Q: What does MACE-MPA-0 (machine-learned potential) give for AgS2V (P6_3/mmc)?
A: The VRH shear modulus G is 32.18 GPa, the aggregate Young's modulus Y (VRH) is 81.40 GPa, the elastic stiffness coefficient c11 is 91.75 GPa, the elastic stiffness coefficient c12 is 17.74 GPa, the elastic stiffness coefficient c13 is 42.54 GPa and the elastic stiffness coefficient c33 is 166.8 GPa.

Task: estimate the SevenNet-l3i5 (machine-learned potential) result for Ge6MnNi4 (I-42m).
Answer: VRH shear modulus G 28.50 GPa, aggregate Young's modulus Y (VRH) 78.66 GPa, elastic stiffness coefficient c11 149.5 GPa, elastic stiffness coefficient c12 82.34 GPa, elastic stiffness coefficient c13 87.87 GPa and elastic stiffness coefficient c33 169.5 GPa

Task: estimate the DFT-LDA result for GeIn2N4Zn (I-42m).
Answer: VRH shear modulus G 68.80 GPa, aggregate Young's modulus Y (VRH) 180.3 GPa, elastic stiffness coefficient c11 212.7 GPa, elastic stiffness coefficient c12 128.7 GPa and elastic stiffness coefficient c13 133.8 GPa

Task: estimate the EAM (force field) result for Ag5Au3 (P2/m).
Answer: VRH shear modulus G 32.32 GPa, aggregate Young's modulus Y (VRH) 88.70 GPa, ν_VRH 0.372, polycrystalline longitudinal sound velocity 3.380 km s⁻¹, polycrystalline shear wave velocity 1.524 km s⁻¹ and Debye temperature from elastic constants 199.6 K

Task: estimate the rVV10 result for tritin octafluoride (Sn3F8) (P2_1/c).
Answer: VRH shear modulus G 14.37 GPa, aggregate Young's modulus Y (VRH) 37.14 GPa and ν_VRH 0.292

Q: What does MACE-MPA-0 (machine-learned potential) give for ScHfP2 (R-3m)?
A: The VRH shear modulus G is 82.36 GPa, the aggregate Young's modulus Y (VRH) is 198.7 GPa, the elastic stiffness coefficient c11 is 222.0 GPa, the elastic stiffness coefficient c12 is 48.82 GPa, the elastic stiffness coefficient c13 is 71.43 GPa and the elastic stiffness coefficient c33 is 186.7 GPa.

Task: estimate the MACE-MPA-0+D3(BJ) (machine-learned potential) result for Cu2GaAlTe2Se2 (C2).
Answer: VRH shear modulus G 22.53 GPa, aggregate Young's modulus Y (VRH) 60.07 GPa, ν_VRH 0.333, polycrystalline longitudinal sound velocity 4.063 km s⁻¹, polycrystalline shear wave velocity 2.032 km s⁻¹ and Debye temperature from elastic constants 234.5 K

Q: What does PET-OMat-S (machine-learned potential) give for CdCu2Y2 (Immm)?
A: The VRH shear modulus G is 26.34 GPa, the aggregate Young's modulus Y (VRH) is 70.24 GPa, the ν_VRH is 0.333, the polycrystalline longitudinal sound velocity is 4.006 km s⁻¹, the polycrystalline shear wave velocity is 2.005 km s⁻¹ and the Debye temperature from elastic constants is 242.1 K.

Q: What does GGA-PBEsol give for AsGa4Sb3 (I-42m)?
A: The VRH shear modulus G is 32.73 GPa, the aggregate Young's modulus Y (VRH) is 82.24 GPa, the elastic stiffness coefficient c11 is 87.24 GPa, the elastic stiffness coefficient c12 is 40.72 GPa, the elastic stiffness coefficient c13 is 40.89 GPa and the elastic stiffness coefficient c33 is 86.71 GPa.

Task: estimate the PET-MAD-S 1.6+D3(BJ) (machine-learned potential) result for xenon tetrafluoride (XeF4) (I4/m).
Answer: VRH shear modulus G 6.01 GPa, aggregate Young's modulus Y (VRH) 16.14 GPa, elastic stiffness coefficient c11 40.34 GPa, elastic stiffness coefficient c12 13.40 GPa, elastic stiffness coefficient c13 7.57 GPa and elastic stiffness coefficient c33 23.80 GPa

Task: estimate the MACE-MPA-0 (machine-learned potential) result for Fe2Nb4NiPtSn4 (I-4).
Answer: VRH shear modulus G 70.11 GPa, aggregate Young's modulus Y (VRH) 185.7 GPa, elastic stiffness coefficient c11 265.3 GPa, elastic stiffness coefficient c12 130.2 GPa, elastic stiffness coefficient c13 127.5 GPa and elastic stiffness coefficient c33 282.5 GPa

Task: estimate the MACE-MPA-0 (machine-learned potential) result for Au2CuIn (P4/mmm).
Answer: VRH shear modulus G 17.04 GPa, aggregate Young's modulus Y (VRH) 48.49 GPa, elastic stiffness coefficient c11 126.8 GPa, elastic stiffness coefficient c12 86.74 GPa, elastic stiffness coefficient c13 98.07 GPa and elastic stiffness coefficient c33 128.0 GPa

Q: What does PET-OMat-S (machine-learned potential) give for Ni2GaS3 (Cc)?
A: The VRH shear modulus G is 19.14 GPa, the aggregate Young's modulus Y (VRH) is 53.63 GPa, the ν_VRH is 0.401, the polycrystalline longitudinal sound velocity is 5.070 km s⁻¹, the polycrystalline shear wave velocity is 2.061 km s⁻¹ and the Debye temperature from elastic constants is 268.1 K.

Q: What does PET-OMat-S (machine-learned potential) give for Al2C2Nb3W (P3m1)?
A: The VRH shear modulus G is 100.3 GPa, the aggregate Young's modulus Y (VRH) is 252.1 GPa, the elastic stiffness coefficient c11 is 288.9 GPa, the elastic stiffness coefficient c12 is 80.98 GPa, the elastic stiffness coefficient c13 is 135.1 GPa and the elastic stiffness coefficient c33 is 275.8 GPa.

Q: What does PET-OMat-S (machine-learned potential) give for BeAg2GeS4 (I-4)?
A: The VRH shear modulus G is 23.30 GPa, the aggregate Young's modulus Y (VRH) is 62.41 GPa, the elastic stiffness coefficient c11 is 92.11 GPa, the elastic stiffness coefficient c12 is 56.75 GPa, the elastic stiffness coefficient c13 is 52.96 GPa and the elastic stiffness coefficient c33 is 76.59 GPa.

Q: What does rVV10 give for Bi4Se7Si (P-3m1)?
A: The VRH shear modulus G is 23.75 GPa, the aggregate Young's modulus Y (VRH) is 59.40 GPa, the elastic stiffness coefficient c11 is 84.13 GPa, the elastic stiffness coefficient c12 is 23.31 GPa and the elastic stiffness coefficient c13 is 25.54 GPa.

Task: estimate the r2SCAN meta-GGA result for F6PbPd (R-3m).
Answer: VRH shear modulus G 22.04 GPa, aggregate Young's modulus Y (VRH) 59.88 GPa, elastic stiffness coefficient c11 87.85 GPa, elastic stiffness coefficient c12 60.89 GPa and elastic stiffness coefficient c13 48.75 GPa

Task: estimate the SevenNet-l3i5 (machine-learned potential) result for FePSb (Pmn2_1).
Answer: VRH shear modulus G 50.87 GPa, aggregate Young's modulus Y (VRH) 132.1 GPa, ν_VRH 0.298, polycrystalline longitudinal sound velocity 4.942 km s⁻¹, polycrystalline shear wave velocity 2.650 km s⁻¹ and Debye temperature from elastic constants 350.1 K

Q: What does PET-MAD-S 1.6 (machine-learned potential) give for Cu2GeHgSe3Te (Ama2)?
A: The VRH shear modulus G is 21.35 GPa, the aggregate Young's modulus Y (VRH) is 56.83 GPa, the frequency of the highest optical mode at Γ in the computed cell is 246.7 1/cm, the ΔE relative to the Cm configuration is 6.220 meV per atom, the ν_VRH is 0.331 and the polycrystalline longitudinal sound velocity is 3.619 km s⁻¹.

Q: What does MACE-MPA-0 (machine-learned potential) give for LaOScSe2 (P4/nmm)?
A: The VRH shear modulus G is 34.39 GPa, the aggregate Young's modulus Y (VRH) is 89.22 GPa, the elastic stiffness coefficient c11 is 132.9 GPa, the elastic stiffness coefficient c12 is 53.38 GPa, the elastic stiffness coefficient c13 is 45.54 GPa and the elastic stiffness coefficient c33 is 109.1 GPa.

Q: What does GGA-PBEsol give for Ba2AlAgO4 (P4/mmm)?
A: The VRH shear modulus G is 42.95 GPa, the aggregate Young's modulus Y (VRH) is 112.9 GPa, the elastic stiffness coefficient c11 is 157.4 GPa, the elastic stiffness coefficient c12 is 84.23 GPa and the elastic stiffness coefficient c13 is 66.04 GPa.

Task: estimate the MACE-MPA-0+D3(BJ) (machine-learned potential) result for Ca2HfO4 (I4/mmm) (15 GPa).
Answer: VRH shear modulus G 84.68 GPa, aggregate Young's modulus Y (VRH) 223.4 GPa, elastic stiffness coefficient c11 414.6 GPa, elastic stiffness coefficient c12 80.45 GPa, elastic stiffness coefficient c13 122.3 GPa and elastic stiffness coefficient c33 370.4 GPa

Task: estimate the SevenNet-l3i5 (machine-learned potential) result for GaIrMnRu (R3m).
Answer: VRH shear modulus G 52.21 GPa, aggregate Young's modulus Y (VRH) 146.0 GPa, elastic stiffness coefficient c11 349.8 GPa, elastic stiffness coefficient c12 199.7 GPa, elastic stiffness coefficient c13 169.9 GPa and elastic stiffness coefficient c33 380.0 GPa

Q: What does PET-OMat-S (machine-learned potential) give for Mn4Co8Pb3Si (R-3m)?
A: The VRH shear modulus G is 68.94 GPa, the aggregate Young's modulus Y (VRH) is 180.4 GPa, the elastic stiffness coefficient c11 is 270.0 GPa, the elastic stiffness coefficient c12 is 106.9 GPa, the elastic stiffness coefficient c13 is 102.9 GPa and the elastic stiffness coefficient c33 is 246.0 GPa.

Task: estimate the MEAM (force field) result for Cr3Ni5 (Cmmm).
Answer: VRH shear modulus G 70.45 GPa, aggregate Young's modulus Y (VRH) 187.9 GPa, ν_VRH 0.334, polycrystalline longitudinal sound velocity 5.837 km s⁻¹, polycrystalline shear wave velocity 2.917 km s⁻¹ and Debye temperature from elastic constants 434.6 K

Task: estimate the r2SCAN+D3(BJ) result for In4SSeTe2 (R3m).
Answer: VRH shear modulus G 14.46 GPa, aggregate Young's modulus Y (VRH) 36.50 GPa, elastic stiffness coefficient c11 64.13 GPa, elastic stiffness coefficient c12 20.38 GPa and elastic stiffness coefficient c13 13.01 GPa

Task: estimate the SevenNet-0 (machine-learned potential) result for AgNi3Al4 (P4/mmm).
Answer: VRH shear modulus G 34.56 GPa, aggregate Young's modulus Y (VRH) 95.98 GPa, elastic stiffness coefficient c11 154.3 GPa, elastic stiffness coefficient c12 133.0 GPa, elastic stiffness coefficient c13 132.9 GPa and elastic stiffness coefficient c33 195.2 GPa

Task: estimate the r2SCAN meta-GGA result for BiSbSrZn (I4/mmm).
Answer: VRH shear modulus G 22.04 GPa, aggregate Young's modulus Y (VRH) 55.81 GPa, elastic stiffness coefficient c11 80.81 GPa, elastic stiffness coefficient c12 40.75 GPa, elastic stiffness coefficient c13 20.61 GPa and elastic stiffness coefficient c33 50.44 GPa

Q: What does PET-MAD-S 1.6 (machine-learned potential) give for GaPd2 (I4/mcm)?
A: The VRH shear modulus G is 34.75 GPa, the aggregate Young's modulus Y (VRH) is 96.13 GPa, the elastic stiffness coefficient c11 is 189.6 GPa, the elastic stiffness coefficient c12 is 155.7 GPa, the elastic stiffness coefficient c13 is 98.75 GPa and the elastic stiffness coefficient c33 is 170.7 GPa.

Q: What does MACE-MPA-0 (machine-learned potential) give for LiNi5 (Cmmm)?
A: The VRH shear modulus G is 65.88 GPa, the aggregate Young's modulus Y (VRH) is 171.6 GPa, the energy difference ΔE with respect to the P-62m phase is 1.78 meV per atom, the ν_VRH is 0.302, the polycrystalline longitudinal sound velocity is 5.546 km s⁻¹ and the polycrystalline shear wave velocity is 2.954 km s⁻¹.

Task: estimate the PET-OMAD-S (machine-learned potential) result for GeSn11 (P31m).
Answer: VRH shear modulus G 17.20 GPa, aggregate Young's modulus Y (VRH) 45.23 GPa, elastic stiffness coefficient c11 64.62 GPa, elastic stiffness coefficient c12 31.00 GPa, elastic stiffness coefficient c13 25.35 GPa and elastic stiffness coefficient c33 73.78 GPa

Task: estimate the r2SCAN meta-GGA result for Cs2FeSe2 (Ibam).
Answer: VRH shear modulus G 6.76 GPa, aggregate Young's modulus Y (VRH) 18.20 GPa, maximum spin magnetic moment on a single atom 3.448 μB, ν_VRH 0.345, polycrystalline longitudinal sound velocity 2.530 km s⁻¹ and polycrystalline shear wave velocity 1.230 km s⁻¹